First-principles data

crystal, symmetry, case, functional, remark, result
Cd₃PbSeTe₃, Pmm2, +1% biaxial (001) strain at constant perpendicular cell length, DFT (r2SCAN), doubtful, directionally averaged hole effective mass (harmonic mean) 0.898 mₑ
TiS₂, -, "two-dimensional (2D) nanosheet, with the lattice vectors of HfS₂", DFT (r2SCAN), -, average nearest-neighbor distance ⟨d_NN⟩ 2.478 angstrom; distance between the outermost atomic planes 2.627 angstrom; average nearest-neighbor distance at the 6-coordinate Ti site 2.478 angstrom
AgCuSiSSe₂, P2₁, -, SG4, -, 50th-percentile optical transition energy 4.032 eV
Ag₄HfSc₃, I4/mmm, "I4/mmm ordered phase, 50% dissimilar pairs", hybrid DFT (HSE06), doubtful: it includes the strain energy of another functional's geometry, relative energy E_rel (reference: P4/mmm ordering) 0.180 meV per atom